Relaxed structures from a DFT study of Si on Ta's site at the ⟨100⟩ edge dislocation in Ta (Im-3m)

They can include metastable forms and reference structures, such as a clean host or a free molecule. Learned potentials proposed many of the starting structures, and made any amorphous part.

The defect in the dipole's cell (SiTa407), relaxed in PBEsol with the first 198 atoms held:
408
Lattice="28.0768 0 0 0.112 27.8346 2.3206 0 0 9.2825" pbc="T T T"
Ta 1.74 1.215 2.318
Ta 12.309 1.242 2.318
Ta 5.327 1.472 2.318
Ta 8.729 1.502 2.318
Ta 17.715 3.101 2.318
Ta 21.093 3.052 2.319
Ta 24.468 3.122 2.318
Ta 14.313 3.249 2.318
Ta 27.883 3.274 2.318
Ta 3.347 3.497 2.319
Ta 10.697 3.538 2.317
Ta 7.019 3.828 2.317
Ta 16.106 5.436 2.319
Ta 19.435 5.353 2.319
Ta 22.764 5.365 2.319
Ta 26.097 5.458 2.318
Ta 1.37 5.593 2.318
Ta 12.763 5.572 2.317
Ta 4.778 5.749 2.321
Ta 9.258 5.774 2.313
Ta 17.836 7.697 2.318
Ta 21.106 7.659 2.319
Ta 24.381 7.711 2.319
Ta 14.589 7.81 2.318
Ta 27.636 7.831 2.318
Ta 2.739 8.019 2.319
Ta 11.427 8.005 2.315
Ta 5.71 8.284 2.317
Ta 8.484 8.375 2.315
Ta 0.963 10.323 2.319
Ta 13.211 10.316 2.317
Ta 4.005 10.595 2.318
Ta 10.188 10.617 2.316
Ta 7.082 10.804 2.316
Ta 5.515 13.109 2.318
Ta 8.672 13.114 2.316
Ta 3.933 15.4 2.317
Ta 10.266 15.406 2.318
Ta 7.101 15.495 2.317
Ta 5.497 17.825 2.317
Ta 8.721 17.83 2.318
Ta 7.118 20.176 2.318
Ta 5.461 22.47 2.318
Ta 8.789 22.482 2.318
Ta 3.756 24.713 2.319
Ta 10.51 24.734 2.319
Ta 7.131 24.783 2.318
Ta 1.984 26.882 2.318
Ta 12.273 26.921 2.318
Ta 5.442 27.041 2.318
Ta 8.841 27.06 2.318
Ta 14.161 1.058 4.639
Ta 28.016 1.079 4.639
Ta 3.553 1.359 4.638
Ta 10.469 1.425 4.638
Ta 7.043 1.525 4.638
Ta 19.401 3.06 4.639
Ta 22.783 3.075 4.639
Ta 16.023 3.164 4.639
Ta 26.164 3.188 4.639
Ta 1.551 3.376 4.639
Ta 12.562 3.352 4.638
Ta 5.207 3.688 4.639
Ta 8.789 3.801 4.638
Ta 21.1 5.344 4.639
Ta 17.769 5.387 4.64
Ta 24.431 5.407 4.639
Ta 14.436 5.5 4.639
Ta 27.765 5.52 4.638
Ta 11.097 5.629 4.637
Ta 3.053 5.663 4.64
Ta 6.778 5.936 4.645
Ta 16.206 7.748 4.639
Ta 19.47 7.666 4.639
Ta 22.744 7.674 4.64
Ta 26.014 7.767 4.639
Ta 1.161 7.909 4.639
Ta 12.992 7.902 4.637
Ta 4.266 8.111 4.638
Ta 9.918 8.076 4.635
Ta 7.119 8.6 4.637
Ta 2.487 10.444 4.639
Ta 11.692 10.442 4.636
Ta 5.509 10.768 4.638
Ta 8.679 10.779 4.637
Ta 3.943 13.016 4.638
Ta 10.246 13.026 4.637
Ta 7.096 13.143 4.637
Ta 5.514 15.464 4.637
Ta 8.687 15.472 4.638
Ta 7.109 17.841 4.638
Ta 5.48 20.161 4.638
Ta 8.754 20.169 4.639
Ta 7.124 22.491 4.639
Ta 5.441 24.76 4.639
Ta 8.823 24.775 4.639
Ta 3.726 26.98 4.638
Ta 10.546 27.007 4.639
Ta 7.143 27.07 4.639
Ta 1.74 1.215 6.959
Ta 12.309 1.242 6.959
Ta 5.327 1.472 6.959
Ta 8.729 1.501 6.959
Ta 17.715 3.101 6.96
Ta 21.093 3.052 6.96
Ta 24.468 3.122 6.959
Ta 14.313 3.249 6.96
Ta 27.883 3.274 6.959
Ta 3.347 3.497 6.96
Ta 10.697 3.538 6.958
Ta 7.019 3.828 6.959
Ta 16.106 5.436 6.96
Ta 19.435 5.353 6.96
Ta 22.764 5.365 6.96
Ta 26.097 5.458 6.959
Ta 1.37 5.593 6.959
Ta 12.763 5.572 6.958
Ta 4.778 5.749 6.962
Ta 9.258 5.774 6.954
Ta 17.836 7.697 6.96
Ta 21.106 7.659 6.961
Ta 24.381 7.711 6.96
Ta 14.589 7.81 6.959
Ta 27.636 7.831 6.959
Ta 2.739 8.019 6.96
Ta 11.427 8.005 6.956
Ta 5.71 8.284 6.958
Ta 8.484 8.375 6.956
Ta 0.963 10.323 6.96
Ta 13.211 10.316 6.958
Ta 4.005 10.595 6.959
Ta 10.188 10.617 6.957
Ta 7.082 10.804 6.958
Ta 5.515 13.109 6.959
Ta 8.672 13.114 6.957
Ta 3.933 15.4 6.958
Ta 10.266 15.406 6.959
Ta 7.101 15.495 6.958
Ta 5.497 17.825 6.958
Ta 8.721 17.83 6.959
Ta 7.118 20.176 6.959
Ta 5.461 22.47 6.96
Ta 8.789 22.482 6.959
Ta 3.756 24.713 6.96
Ta 10.51 24.734 6.96
Ta 7.131 24.783 6.959
Ta 1.984 26.882 6.959
Ta 12.273 26.921 6.959
Ta 5.442 27.041 6.959
Ta 8.841 27.06 6.96
Ta 14.162 1.058 9.28
Ta 28.016 1.079 9.28
Ta 3.553 1.359 9.279
Ta 10.469 1.425 9.279
Ta 7.043 1.525 9.279
Ta 19.401 3.06 9.28
Ta 22.783 3.075 9.28
Ta 16.023 3.164 9.28
Ta 26.164 3.188 9.28
Ta 1.551 3.376 9.28
Ta 12.562 3.352 9.279
Ta 5.206 3.688 9.28
Ta 8.789 3.801 9.279
Ta 21.1 5.343 9.28
Ta 17.769 5.387 9.281
Ta 24.431 5.407 9.279
Ta 14.436 5.5 9.28
Ta 27.765 5.52 9.279
Ta 11.097 5.629 9.277
Ta 3.053 5.663 9.281
Ta 6.778 5.936 9.285
Ta 16.206 7.748 9.28
Ta 19.47 7.666 9.28
Ta 22.744 7.674 9.281
Ta 26.014 7.767 9.28
Ta 1.161 7.909 9.28
Ta 12.992 7.902 9.277
Ta 4.266 8.111 9.279
Ta 9.918 8.076 9.276
Ta 7.119 8.6 9.277
Ta 2.487 10.444 9.28
Ta 11.692 10.442 9.277
Ta 5.509 10.768 9.279
Ta 8.679 10.779 9.277
Ta 3.943 13.016 9.279
Ta 10.246 13.026 9.278
Ta 7.096 13.143 9.278
Ta 5.514 15.464 9.278
Ta 8.687 15.472 9.279
Ta 7.109 17.841 9.278
Ta 5.48 20.161 9.279
Ta 8.754 20.169 9.28
Ta 7.125 22.491 9.279
Ta 5.441 24.76 9.28
Ta 8.823 24.775 9.28
Ta 3.726 26.98 9.279
Ta 10.546 27.007 9.279
Ta 7.143 27.07 9.279
Ta 19.787 19.483 2.245
Ta 19.384 0.78 2.319
Ta 22.786 0.794 2.319
Ta 15.947 0.916 2.319
Ta 26.238 0.949 2.319
Ta 19.504 10.005 2.319
Ta 22.727 10.01 2.32
Ta 16.316 10.117 2.317
Ta 25.923 10.127 2.32
Ta 21.124 12.343 2.321
Ta 17.961 12.43 2.321
Ta 24.291 12.437 2.323
Ta 14.852 12.639 2.32
Ta 27.405 12.645 2.321
Ta 2.404 12.885 2.319
Ta 11.787 12.893 2.318
Ta 19.554 14.733 2.314
Ta 22.707 14.739 2.314
Ta 16.446 14.943 2.318
Ta 25.816 14.953 2.32
Ta 0.814 15.201 2.321
Ta 13.379 15.204 2.319
Ta 21.142 17.052 2.3
Ta 18.058 17.223 2.316
Ta 24.201 17.246 2.315
Ta 15.033 17.524 2.317
Ta 27.24 17.521 2.317
Ta 2.294 17.711 2.318
Ta 11.915 17.721 2.319
Ta 22.458 19.564 2.268
Ta 16.839 19.826 2.307
Ta 25.441 19.82 2.306
Ta 0.573 20.006 2.317
Ta 13.654 20.024 2.317
Ta 3.839 20.124 2.319
Ta 10.393 20.138 2.319
Ta 23.389 22.074 2.294
Ta 26.835 22.233 2.315
Ta 15.486 22.253 2.309
Ta 2.121 22.375 2.32
Ta 12.128 22.396 2.317
Ta 21.194 24.017 2.303
Ta 17.537 24.291 2.313
Ta 24.852 24.32 2.302
Ta 0.332 24.557 2.319
Ta 13.925 24.58 2.315
Ta 19.492 26.339 2.32
Ta 22.895 26.357 2.313
Ta 15.916 26.589 2.318
Ta 26.475 26.611 2.315
Ta 19.007 22.048 2.378
Ta 17.675 0.831 4.641
Ta 21.085 0.767 4.643
Ta 24.499 0.853 4.644
Ta 17.903 10.049 4.639
Ta 21.115 9.996 4.641
Ta 24.33 10.06 4.641
Ta 14.75 10.21 4.638
Ta 27.495 10.219 4.64
Ta 19.537 12.367 4.64
Ta 22.712 12.374 4.641
Ta 16.398 12.524 4.639
Ta 25.855 12.531 4.64
Ta 0.865 12.767 4.639
Ta 13.318 12.764 4.638
Ta 21.13 14.701 4.64
Ta 17.994 14.82 4.64
Ta 24.268 14.83 4.639
Ta 14.92 15.081 4.639
Ta 27.348 15.081 4.64
Ta 2.363 15.314 4.638
Ta 11.833 15.319 4.639
Ta 19.566 17.081 4.64
Ta 22.696 17.093 4.64
Ta 16.556 17.393 4.641
Ta 25.712 17.396 4.639
Ta 0.712 17.625 4.639
Ta 13.491 17.631 4.639
Ta 3.888 17.782 4.637
Ta 10.328 17.792 4.639
Ta 21.089 19.297 4.641
Ta 18.316 19.744 4.642
Ta 23.936 19.731 4.639
Ta 15.253 19.931 4.642
Ta 27.035 19.928 4.638
Ta 2.195 20.069 4.639
Ta 12.032 20.086 4.639
Ta 21.446 21.938 4.635
Ta 17.135 22.199 4.641
Ta 25.144 22.171 4.638
Ta 0.443 22.311 4.64
Ta 13.801 22.329 4.639
Ta 3.787 22.426 4.639
Ta 10.462 22.446 4.638
Ta 19.432 24.07 4.64
Ta 23.023 24.153 4.64
Ta 26.646 24.449 4.639
Ta 15.676 24.476 4.639
Ta 2.053 24.644 4.639
Ta 12.208 24.666 4.639
Ta 21.187 26.325 4.64
Ta 17.745 26.421 4.64
Ta 24.669 26.472 4.64
Ta 0.199 26.749 4.639
Ta 14.066 26.77 4.638
Ta 19.009 22.048 6.907
Ta 19.382 0.778 6.96
Ta 22.788 0.792 6.96
Ta 15.945 0.915 6.96
Ta 26.236 0.947 6.96
Ta 19.503 10.006 6.961
Ta 22.727 10.01 6.962
Ta 16.315 10.117 6.958
Ta 25.922 10.128 6.96
Ta 21.124 12.343 6.96
Ta 17.96 12.43 6.958
Ta 24.29 12.437 6.958
Ta 14.852 12.64 6.957
Ta 27.404 12.644 6.957
Ta 2.404 12.885 6.958
Ta 11.787 12.893 6.957
Ta 19.556 14.733 6.967
Ta 22.709 14.739 6.965
Ta 16.445 14.943 6.961
Ta 25.816 14.953 6.96
Ta 0.815 15.201 6.958
Ta 13.38 15.204 6.958
Ta 21.143 17.052 6.98
Ta 18.059 17.222 6.965
Ta 24.201 17.247 6.963
Ta 15.034 17.523 6.963
Ta 27.24 17.521 6.962
Ta 2.295 17.711 6.958
Ta 11.916 17.721 6.961
Ta 19.786 19.483 7.041
Ta 22.456 19.565 7.012
Ta 16.841 19.825 6.977
Ta 25.442 19.821 6.971
Ta 0.573 20.006 6.961
Ta 13.654 20.024 6.963
Ta 3.839 20.123 6.958
Ta 10.393 20.139 6.959
Ta 23.387 22.074 6.98
Ta 26.835 22.233 6.963
Ta 15.486 22.252 6.971
Ta 2.121 22.375 6.96
Ta 12.128 22.396 6.96
Ta 21.194 24.018 6.976
Ta 17.538 24.29 6.967
Ta 24.852 24.32 6.976
Ta 0.331 24.557 6.959
Ta 13.925 24.58 6.962
Ta 19.492 26.339 6.959
Ta 22.895 26.357 6.967
Ta 15.916 26.589 6.961
Ta 26.475 26.611 6.964
Ta 17.675 0.831 9.279
Ta 21.085 0.767 9.278
Ta 24.499 0.853 9.278
Ta 17.901 10.045 9.28
Ta 21.116 9.995 9.282
Ta 24.332 10.055 9.282
Ta 14.749 10.208 9.28
Ta 27.496 10.217 9.281
Ta 19.538 12.363 9.281
Ta 22.712 12.367 9.282
Ta 16.393 12.518 9.28
Ta 25.861 12.525 9.281
Ta 0.869 12.764 9.28
Ta 13.313 12.761 9.279
Ta 21.132 14.681 9.281
Ta 17.972 14.791 9.281
Ta 24.292 14.797 9.281
Ta 14.91 15.079 9.28
Ta 27.356 15.083 9.28
Ta 2.363 15.314 9.28
Ta 11.832 15.32 9.279
Ta 19.559 17.057 9.281
Ta 22.718 17.061 9.281
Ta 16.552 17.387 9.282
Ta 25.714 17.397 9.28
Ta 0.718 17.627 9.28
Ta 13.485 17.633 9.281
Ta 3.89 17.78 9.278
Ta 10.325 17.791 9.28
Si 21.145 19.127 9.283
Ta 18.399 19.698 9.284
Ta 23.871 19.7 9.28
Ta 15.255 19.936 9.282
Ta 27.047 19.926 9.28
Ta 2.206 20.069 9.28
Ta 12.026 20.088 9.28
Ta 21.174 21.741 9.277
Ta 25.158 22.145 9.279
Ta 17.198 22.163 9.282
Ta 0.45 22.31 9.281
Ta 13.806 22.331 9.28
Ta 3.79 22.427 9.28
Ta 10.459 22.448 9.279
Ta 19.429 24.038 9.281
Ta 22.936 24.068 9.281
Ta 15.696 24.458 9.281
Ta 26.67 24.45 9.281
Ta 2.058 24.646 9.281
Ta 12.207 24.669 9.28
Ta 21.185 26.3 9.281
Ta 17.748 26.417 9.281
Ta 24.652 26.445 9.281
Ta 0.206 26.753 9.28
Ta 14.068 26.768 9.28

The defect in the dipole's cell (SiTa407), relaxed in PBEsol with the first 198 atoms held:
408
Lattice="28.0768 0 0 0.112 27.8346 2.3206 0 0 9.2825" pbc="T T T"
Ta 26.24 0.953 2.319
Ta 1.74 1.215 2.318
Ta 12.309 1.242 2.318
Ta 5.327 1.472 2.318
Ta 8.729 1.502 2.318
Ta 17.715 3.101 2.318
Ta 21.093 3.052 2.319
Ta 24.468 3.122 2.318
Ta 14.313 3.249 2.318
Ta 27.883 3.274 2.318
Ta 3.347 3.497 2.319
Ta 10.697 3.538 2.317
Ta 7.019 3.828 2.317
Ta 16.106 5.436 2.319
Ta 19.435 5.353 2.319
Ta 22.764 5.365 2.319
Ta 26.097 5.458 2.318
Ta 1.37 5.593 2.318
Ta 12.763 5.572 2.317
Ta 4.778 5.749 2.321
Ta 9.258 5.774 2.313
Ta 17.836 7.697 2.318
Ta 21.106 7.659 2.319
Ta 24.381 7.711 2.319
Ta 14.589 7.81 2.318
Ta 27.636 7.831 2.318
Ta 2.739 8.019 2.319
Ta 11.427 8.005 2.315
Ta 5.71 8.284 2.317
Ta 8.484 8.375 2.315
Ta 0.963 10.323 2.319
Ta 4.005 10.595 2.318
Ta 10.188 10.617 2.316
Ta 7.082 10.804 2.316
Ta 2.404 12.882 2.318
Ta 5.515 13.109 2.318
Ta 8.672 13.114 2.316
Ta 3.933 15.4 2.317
Ta 7.101 15.495 2.317
Ta 5.497 17.825 2.317
Ta 3.844 20.124 2.318
Ta 7.118 20.176 2.318
Ta 5.461 22.47 2.318
Ta 3.756 24.713 2.319
Ta 7.131 24.783 2.318
Ta 1.984 26.882 2.318
Ta 5.442 27.041 2.318
Ta 8.841 27.06 2.318
Ta 28.016 1.079 4.639
Ta 3.553 1.359 4.638
Ta 10.469 1.425 4.638
Ta 7.043 1.525 4.638
Ta 19.401 3.06 4.639
Ta 22.783 3.075 4.639
Ta 16.023 3.164 4.639
Ta 26.164 3.188 4.639
Ta 1.551 3.376 4.639
Ta 12.562 3.352 4.638
Ta 5.207 3.688 4.639
Ta 8.789 3.801 4.638
Ta 21.1 5.344 4.639
Ta 17.769 5.387 4.64
Ta 24.431 5.407 4.639
Ta 14.436 5.5 4.639
Ta 27.765 5.52 4.638
Ta 11.097 5.629 4.637
Ta 3.053 5.663 4.64
Ta 6.778 5.936 4.645
Ta 16.206 7.748 4.639
Ta 19.47 7.666 4.639
Ta 22.744 7.674 4.64
Ta 26.014 7.767 4.639
Ta 1.161 7.909 4.639
Ta 12.992 7.902 4.637
Ta 4.266 8.111 4.638
Ta 9.918 8.076 4.635
Ta 7.119 8.6 4.637
Ta 27.495 10.216 4.64
Ta 2.487 10.444 4.639
Ta 11.692 10.442 4.636
Ta 5.509 10.768 4.638
Ta 8.679 10.779 4.637
Ta 3.943 13.016 4.638
Ta 7.096 13.143 4.637
Ta 2.367 15.309 4.639
Ta 5.514 15.464 4.637
Ta 8.687 15.472 4.638
Ta 3.894 17.779 4.637
Ta 7.109 17.841 4.638
Ta 5.48 20.161 4.638
Ta 3.793 22.427 4.64
Ta 7.124 22.491 4.639
Ta 2.06 24.647 4.64
Ta 5.441 24.76 4.639
Ta 8.823 24.775 4.639
Ta 0.208 26.756 4.639
Ta 3.726 26.98 4.638
Ta 10.546 27.007 4.639
Ta 7.143 27.07 4.639
Ta 26.24 0.953 6.96
Ta 1.74 1.215 6.959
Ta 12.309 1.242 6.959
Ta 5.327 1.472 6.959
Ta 8.729 1.501 6.959
Ta 17.715 3.101 6.96
Ta 21.093 3.052 6.96
Ta 24.468 3.122 6.959
Ta 14.313 3.249 6.96
Ta 27.883 3.274 6.959
Ta 3.347 3.497 6.96
Ta 10.697 3.538 6.958
Ta 7.019 3.828 6.959
Ta 16.106 5.436 6.96
Ta 19.435 5.353 6.96
Ta 22.764 5.365 6.96
Ta 26.097 5.458 6.959
Ta 1.37 5.593 6.959
Ta 12.763 5.572 6.958
Ta 4.778 5.749 6.962
Ta 9.258 5.774 6.954
Ta 17.836 7.697 6.96
Ta 21.106 7.659 6.961
Ta 24.381 7.711 6.96
Ta 14.589 7.81 6.959
Ta 27.636 7.831 6.959
Ta 2.739 8.019 6.96
Ta 11.427 8.005 6.956
Ta 5.71 8.284 6.958
Ta 8.484 8.375 6.956
Ta 0.963 10.323 6.96
Ta 4.005 10.595 6.959
Ta 10.188 10.617 6.957
Ta 7.082 10.804 6.958
Ta 2.404 12.882 6.959
Ta 5.515 13.109 6.959
Ta 8.672 13.114 6.957
Ta 3.933 15.4 6.958
Ta 7.101 15.495 6.958
Ta 5.497 17.825 6.958
Ta 3.844 20.124 6.959
Ta 7.118 20.176 6.959
Ta 5.461 22.47 6.96
Ta 3.756 24.713 6.96
Ta 7.131 24.783 6.959
Ta 1.984 26.882 6.959
Ta 5.442 27.041 6.959
Ta 8.841 27.06 6.96
Ta 28.016 1.079 9.28
Ta 3.553 1.359 9.279
Ta 10.469 1.425 9.279
Ta 7.043 1.525 9.279
Ta 19.401 3.06 9.28
Ta 22.783 3.075 9.28
Ta 16.023 3.164 9.28
Ta 26.164 3.188 9.28
Ta 1.551 3.376 9.28
Ta 12.562 3.352 9.279
Ta 5.206 3.688 9.28
Ta 8.789 3.801 9.279
Ta 21.1 5.343 9.28
Ta 17.769 5.387 9.281
Ta 24.431 5.407 9.279
Ta 14.436 5.5 9.28
Ta 27.765 5.52 9.279
Ta 11.097 5.629 9.277
Ta 3.053 5.663 9.281
Ta 6.778 5.936 9.285
Ta 16.206 7.748 9.28
Ta 19.47 7.666 9.28
Ta 22.744 7.674 9.281
Ta 26.014 7.767 9.28
Ta 1.161 7.909 9.28
Ta 12.992 7.902 9.277
Ta 4.266 8.111 9.279
Ta 9.918 8.076 9.276
Ta 7.119 8.6 9.277
Ta 27.495 10.216 9.28
Ta 2.487 10.444 9.28
Ta 11.692 10.442 9.277
Ta 5.509 10.768 9.279
Ta 8.679 10.779 9.277
Ta 3.943 13.016 9.279
Ta 7.096 13.143 9.278
Ta 2.367 15.309 9.279
Ta 5.514 15.464 9.278
Ta 8.687 15.472 9.279
Ta 3.894 17.779 9.278
Ta 7.109 17.841 9.278
Ta 5.48 20.161 9.279
Ta 3.793 22.427 9.28
Ta 7.125 22.491 9.279
Ta 2.06 24.647 9.28
Ta 5.441 24.76 9.28
Ta 8.823 24.775 9.28
Ta 0.208 26.756 9.28
Ta 3.726 26.98 9.279
Ta 10.546 27.007 9.279
Ta 7.143 27.07 9.279
Ta 19.379 0.775 2.316
Ta 22.782 0.799 2.317
Ta 15.951 0.908 2.314
Ta 19.507 10.004 2.319
Ta 22.731 10.013 2.319
Ta 16.315 10.108 2.317
Ta 25.923 10.131 2.32
Ta 13.207 10.312 2.317
Ta 21.128 12.344 2.32
Ta 17.959 12.41 2.319
Ta 24.294 12.446 2.32
Ta 14.841 12.62 2.318
Ta 27.402 12.651 2.319
Ta 11.781 12.892 2.317
Ta 19.546 14.693 2.319
Ta 22.717 14.729 2.319
Ta 16.405 14.883 2.319
Ta 25.805 14.974 2.319
Ta 0.811 15.202 2.319
Ta 13.363 15.2 2.319
Ta 10.264 15.411 2.317
Ta 21.127 17.018 2.32
Ta 17.975 17.126 2.319
Ta 24.167 17.281 2.318
Ta 15.008 17.512 2.32
Ta 27.234 17.52 2.318
Ta 2.296 17.708 2.317
Ta 11.909 17.726 2.319
Ta 8.722 17.833 2.318
Si 19.576 19.144 2.321
Ta 22.329 19.603 2.318
Ta 16.86 19.794 2.322
Ta 25.447 19.831 2.318
Ta 0.58 19.998 2.319
Ta 13.642 20.021 2.32
Ta 10.39 20.144 2.318
Ta 19.491 21.76 2.321
Ta 23.395 22.079 2.317
Ta 15.469 22.238 2.32
Ta 26.846 22.236 2.319
Ta 2.126 22.372 2.319
Ta 12.13 22.397 2.318
Ta 8.792 22.485 2.317
Ta 21.234 24.009 2.319
Ta 17.709 24.127 2.319
Ta 24.874 24.329 2.318
Ta 0.344 24.558 2.319
Ta 13.918 24.58 2.318
Ta 10.516 24.734 2.318
Ta 19.492 26.31 2.319
Ta 22.9 26.369 2.319
Ta 15.978 26.521 2.319
Ta 26.492 26.622 2.319
Ta 12.277 26.92 2.317
Ta 17.674 0.827 4.639
Ta 21.079 0.77 4.64
Ta 24.497 0.86 4.64
Ta 14.169 1.048 4.639
Ta 17.905 10.042 4.639
Ta 21.119 9.995 4.641
Ta 24.333 10.062 4.641
Ta 14.748 10.203 4.639
Ta 19.541 12.36 4.642
Ta 22.713 12.382 4.643
Ta 16.396 12.507 4.642
Ta 25.855 12.541 4.641
Ta 0.863 12.766 4.64
Ta 13.309 12.754 4.641
Ta 10.242 13.027 4.637
Ta 21.128 14.71 4.635
Ta 17.978 14.797 4.638
Ta 24.262 14.845 4.639
Ta 14.898 15.06 4.643
Ta 27.341 15.088 4.64
Ta 11.823 15.318 4.64
Ta 19.537 17.069 4.627
Ta 22.663 17.121 4.638
Ta 16.523 17.365 4.644
Ta 25.691 17.409 4.631
Ta 0.711 17.621 4.637
Ta 13.475 17.631 4.638
Ta 10.324 17.795 4.64
Ta 20.979 19.353 4.553
Ta 18.308 19.721 4.609
Ta 23.882 19.729 4.612
Ta 15.261 19.925 4.627
Ta 27.037 19.925 4.633
Ta 2.207 20.063 4.639
Ta 12.031 20.095 4.638
Ta 8.757 20.172 4.64
Ta 17.214 22.177 4.589
Ta 25.161 22.159 4.63
Ta 0.457 22.306 4.637
Ta 13.814 22.328 4.637
Ta 10.463 22.453 4.639
Ta 19.46 24.025 4.623
Ta 23.062 24.188 4.633
Ta 15.722 24.446 4.617
Ta 26.675 24.455 4.635
Ta 12.219 24.668 4.639
Ta 21.176 26.318 4.648
Ta 17.765 26.393 4.627
Ta 24.689 26.491 4.638
Ta 14.092 26.757 4.632
Ta 21.537 21.946 4.799
Ta 19.379 0.775 6.963
Ta 22.782 0.799 6.963
Ta 15.951 0.908 6.965
Ta 19.508 10.007 6.96
Ta 22.729 10.017 6.961
Ta 16.317 10.115 6.958
Ta 25.921 10.133 6.961
Ta 13.208 10.313 6.958
Ta 17.96 12.424 6.96
Ta 21.128 12.351 6.961
Ta 24.29 12.451 6.961
Ta 14.849 12.63 6.959
Ta 27.398 12.652 6.96
Ta 11.782 12.892 6.958
Ta 19.553 14.729 6.961
Ta 22.695 14.757 6.96
Ta 16.438 14.93 6.96
Ta 25.8 14.969 6.961
Ta 0.808 15.203 6.96
Ta 13.369 15.194 6.959
Ta 10.263 15.411 6.959
Ta 21.12 17.071 6.96
Ta 18.03 17.21 6.96
Ta 24.174 17.271 6.96
Ta 15.01 17.507 6.96
Ta 27.226 17.52 6.96
Ta 2.292 17.709 6.958
Ta 11.913 17.724 6.96
Ta 8.724 17.835 6.959
Ta 19.722 19.464 6.961
Ta 22.469 19.601 6.96
Ta 16.783 19.822 6.962
Ta 25.455 19.824 6.959
Ta 0.573 19.995 6.96
Ta 13.656 20.028 6.962
Ta 10.403 20.145 6.96
Ta 18.967 22.051 6.965
Ta 23.517 22.097 6.96
Ta 26.857 22.232 6.96
Ta 15.496 22.26 6.961
Ta 2.122 22.37 6.96
Ta 12.142 22.399 6.959
Ta 8.797 22.484 6.958
Ta 21.207 24.047 6.961
Ta 17.537 24.277 6.961
Ta 24.918 24.361 6.96
Ta 0.344 24.556 6.96
Ta 13.953 24.572 6.959
Ta 10.524 24.733 6.959
Ta 19.475 26.346 6.96
Ta 22.913 26.376 6.96
Ta 15.934 26.575 6.96
Ta 26.5 26.627 6.96
Ta 12.292 26.912 6.958
Ta 21.536 21.945 9.117
Ta 17.67 0.822 9.281
Ta 21.081 0.766 9.281
Ta 24.499 0.857 9.281
Ta 14.178 1.039 9.28
Ta 17.904 10.042 9.279
Ta 21.119 9.995 9.281
Ta 24.333 10.062 9.282
Ta 14.748 10.203 9.279
Ta 19.541 12.36 9.279
Ta 22.712 12.382 9.279
Ta 16.395 12.507 9.276
Ta 25.855 12.54 9.279
Ta 0.864 12.766 9.28
Ta 13.309 12.755 9.276
Ta 10.243 13.028 9.277
Ta 21.129 14.71 9.286
Ta 17.978 14.797 9.283
Ta 24.262 14.846 9.281
Ta 14.898 15.06 9.275
Ta 27.342 15.088 9.28
Ta 11.825 15.318 9.278
Ta 19.537 17.068 9.293
Ta 22.662 17.121 9.281
Ta 16.524 17.365 9.278
Ta 25.691 17.41 9.288
Ta 0.712 17.621 9.28
Ta 13.475 17.631 9.282
Ta 10.324 17.795 9.28
Ta 18.307 19.721 9.316
Ta 23.884 19.729 9.306
Ta 15.262 19.925 9.296
Ta 27.037 19.925 9.286
Ta 2.207 20.063 9.28
Ta 12.03 20.095 9.283
Ta 8.757 20.172 9.278
Ta 17.212 22.178 9.334
Ta 25.161 22.159 9.29
Ta 0.457 22.306 9.284
Ta 13.814 22.328 9.283
Ta 10.463 22.453 9.278
Ta 19.46 24.027 9.298
Ta 23.06 24.188 9.286
Ta 15.721 24.447 9.303
Ta 26.676 24.455 9.285
Ta 12.219 24.668 9.279
Ta 21.177 26.318 9.271
Ta 17.764 26.394 9.293
Ta 24.69 26.491 9.283
Ta 14.092 26.758 9.286
Ta 20.977 19.352 9.366
